Computed values

## Ag3AuTeSe (space group R3), +1.6% biaxial strain in the (0001) plane, other dimensions held
r2SCAN results
min. optical phonon freq. at Γ (imag. as negative): 42.32 cm^-1

## rhombohedral CuAlSn₂O₆ (space group No. 146), external pressure of 16 GPa
rigid-ion Morse (force field) results
min. optical phonon freq. at Γ (imag. as negative): 132.4 cm^-1

## PbWO4 (space group I41/a), on the lattice of CaWO4
HSE06 results
min. optical phonon freq. at Γ (imag. as negative): 36.14 cm^-1

## monoclinic SnPbGe₃Si₃ (space group No. 6), (001) plane strained biaxially by +0.8%
r2SCAN results
min. optical phonon freq. at Γ (imag. as negative): 43.86 cm^-1

## trigonal VWSi₂C₄ (space group No. 156)
PET-OMAD-S (machine-learned potential) results
min. optical phonon freq. at Γ (imag. as negative): 82.49 cm^-1

## trigonal In₃Al₃P₂Sb₄ (space group No. 156)
r2SCAN results
min. optical phonon freq. at Γ (imag. as negative): 29.12 cm^-1

## VZrS3Te (space group P3m1), on the lattice of HfZrS3Te
r2SCAN+D3(BJ) results
min. optical phonon freq. at Γ (imag. as negative): 19.82 cm^-1

## orthorhombic NbMo₂ (space group No. 63), external pressure of 4 GPa
PBEsol results
min. optical phonon freq. at Γ (imag. as negative): 147.3 cm^-1

## orthorhombic V₃Cr₂W₇ (space group No. 71)
PBEsol results
min. optical phonon freq. at Γ (imag. as negative): 124.4 cm^-1

## monoclinic InGa₅Se₅S (space group No. 8), external pressure of 1 GPa
rVV10 results
min. optical phonon freq. at Γ (imag. as negative): 51.12 cm^-1

## orthorhombic V₃B₄ (space group No. 71)
PBEsol results
min. optical phonon freq. at Γ (imag. as negative): 253.2 cm^-1

## trigonal Zr₂SSe₃ (space group No. 164)
r2SCAN+rVV10 results
min. optical phonon freq. at Γ (imag. as negative): 66.75 cm^-1